Q: What does transition-state theory on r2SCAN+rVV10 give for the reaction [CHO2]* + Ru(tmm)(CO)3 → [CHO2]Ru(tmm)(CO)2* + CO (Ru(tmm)(CO)3 = tricarbonyl(trimethylenemethane)ruthenium) at a full inhibitor layer of HCOOH (bound by HCOOH + OH* → CHO2* + H2O; 1.4 per nm²) on methylated amorphous SiO2 (a model of SiOCH), with 2.8 Si-CH3 and 1.4 OH per nm² (1.45 nm² cell, gas at 10 Pa) (remark: not checked against measurements; an unconfirmed saddle; one patch of a glass that a learned potential made; the slab may have a lower form; with estimated vibrations)?
A: The common logarithm of the net per-site reaction rate in s⁻¹ at 150 °C, competition from other reactions ignored is -18.6, the common logarithm of the net per-site reaction rate in s⁻¹ at 250 °C, competition from other reactions ignored is -15.2 and the common logarithm of the net per-site reaction rate in s⁻¹ at 350 °C, competition from other reactions ignored is -12.8.